Computed values

When one excess Sb atom in cubic niobium carbide in Fm-3m (having taken the site of one C, which it pushed off) is calculated with r2SCAN meta-GGA, the Sb Bader charge is -0.69 e, the Sb magnetic moment is 0 μB, the relaxation volume ΔV_rel is 30.9 Å³, the nearest Sb–Nb separation is 2.53 Å and the nearest Sb–C separation is 3.05 Å.